* Ba3Sn2O4Te3 in No. 160: r²SCAN+rVV10 magnetic moment 0.00 μB/atom
* Na6CuPd2O6 in No. 71: DFT (r2SCAN) formation energy -1.23 eV/atom
* Hf3CoOs3Si2 in No. 189: DFT (r2SCAN) density 14.55 g/cm³, energy above competing phases 78 meV/atom, cohesive energy 7.09 eV/atom, states at Fermi level 0.58 per eV per atom
* Ca2LaFe3O8 in No. 26: r²SCAN+U magnetic moment 0.00 μB/atom
* elpasolite cesium sodium scandium chloride: r²SCAN+rVV10 density 3.23 g/cm³, energy above competing phases -29 meV/atom
* Hf3(BO3)4 in No. 155: DFT-PBE density 5.40 g/cm³, energy above competing phases 18 meV/atom, cohesive energy 7.17 eV/atom
* Ca2CrOsO6 in No. 148: DFT (r2SCAN) magnetic moment 0.00 μB/atom
* Cs3AuO3 in No. 12: DD-r²SCANH with spin-orbit coupling excess of the least direct gap over the band gap by DD-r2SCANH 0.04 eV